Simulation summary

| Compound | Space group | Case | Functional | Highest direction-averaged hole power factor (PF), modeled by a fit to full matrix elements [μW/(cm K²)] |
|---|---|---|---|---|
| ordered Cd0.5Zn0.5SiAs2 | I-4, tetragonal | carriers: holes | a model fitted to full electron-phonon transport (PBEsol, on bands fitted to HSE06's, with spin-orbit coupling) | 19 |